{"compound": "Sc5RuAu4", "space_group": "P4/mmm, No. 123", "method": "SOGGA", "density of electronic states g(E) within roughly 0.4 eV on either side of the Fermi level [states/eV per atom]": 0.723}
{"compound": "Sc3Ir2NiSn3", "space_group": "P-62m, No. 189", "system": "In_{Sn}, 11.1% In-doped", "method": "HSE", "density of electronic states g(E) within roughly 0.4 eV on either side of the Fermi level [states/eV per atom]": 0.267}
{"compound": "Ba2InGa3", "space_group": "Fmmm", "system": "neutral Ga vacancy (site 2 of 2), 24-atom cell", "method": "HSE", "density of electronic states g(E) within roughly 0.4 eV on either side of the Fermi level [states/eV per atom]": 0.470}
{"compound": "Nb2WSi2", "space_group": "P4/mbm, No. 127", "method": "HISS+SOC", "density of electronic states g(E) within roughly 0.4 eV on either side of the Fermi level [states/eV per atom]": 0.416}
{"compound": "Rb2AcOsO6", "space_group": "Fm-3m, No. 225", "system": "Cl_{O}, 4.17% Cl-doped", "method": "v2-sregTM", "density of electronic states g(E) within roughly 0.4 eV on either side of the Fermi level [states/eV per atom]": 0.516}
{"compound": "TaMoS4", "space_group": "R3m, No. 160", "system": "Fe_{Ta}, 1/4 substitution", "method": "rVV10", "density of electronic states g(E) within roughly 0.4 eV on either side of the Fermi level [states/eV per atom]": 0.186}
{"compound": "V6RhCu", "space_group": "Pm-3", "method": "GGA-PBEsol", "density of electronic states g(E) within roughly 0.4 eV on either side of the Fermi level [states/eV per atom]": 1.063}
{"compound": "Ta2RhAl3", "space_group": "P63/mmc, No. 194", "method": "r²SCAN", "density of electronic states g(E) within roughly 0.4 eV on either side of the Fermi level [states/eV per atom]": 0.560}
{"compound": "La2Pd3Zn4Al", "space_group": "P-4m2, No. 115", "system": "neutral He_{i}, 30-atom supercell", "method": "r²SCAN", "density of electronic states g(E) within roughly 0.4 eV on either side of the Fermi level [states/eV per atom]": 0.490}
{"compound": "PtAu2", "space_group": "I4/mmm", "method": "mBEEF", "density of electronic states g(E) within roughly 0.4 eV on either side of the Fermi level [states/eV per atom]": 0.477}
{"compound": "La3Mo2WN6", "space_group": "C2/m", "method": "GGA-PBEsol", "remark": "doubtful: it relaxed to a cell whose proportions differ from the given one's by over 8%", "density of electronic states g(E) within roughly 0.4 eV on either side of the Fermi level [states/eV per atom]": 0.336, "GH [GPa]": 124.3, "E_Hill [GPa]": 308.3, "maximum phonon frequency at Γ (simulation cell) [cm-1]": 759.1, "mixing enthalpy with respect to P4/mmm LaMoN2 and P4/mmm LaWN2 [meV per atom]": -3.089, "ν_VRH": 0.240}
{"compound": "NbAu2", "space_group": "P6/mmm, No. 191", "system": "Mg_{Au}, 1/18 substitution", "method": "HISS", "density of electronic states g(E) within roughly 0.4 eV on either side of the Fermi level [states/eV per atom]": 0.267}
{"compound": "Ta2Si", "space_group": "I4/mcm, No. 140", "system": "Si-site vanadium, 1/8 substitution", "method": "r²SCAN", "density of electronic states g(E) within roughly 0.4 eV on either side of the Fermi level [states/eV per atom]": 0.639}
{"compound": "1T-ZrTe2", "space_group": "P-3m1", "system": "Pb substituting for Zr, 25% Pb", "method": "rVV10", "density of electronic states g(E) within roughly 0.4 eV on either side of the Fermi level [states/eV per atom]": 0.557}
{"compound": "VPd3", "space_group": "Pm-3m, No. 221", "system": "Co_{Pd}, 1/24 substitution", "method": "GGA-PBEsol", "remark": "doubtful", "density of electronic states g(E) within roughly 0.4 eV on either side of the Fermi level [states/eV per atom]": 0.990, "spin polarization near the Fermi level [%]": 78.62, "total magnetization of the cell [Bohr magnetons]": 8.511, "largest local magnetic moment (spin contribution) [Bohr magnetons]": 1.467}
{"compound": "Mg3Zr", "space_group": "P4/mmm, No. 123", "system": "neutral v_{Mg} (next to 12 Mg), 48-atom supercell", "method": "DFT-LDA", "density of electronic states g(E) within roughly 0.4 eV on either side of the Fermi level [states/eV per atom]": 0.680}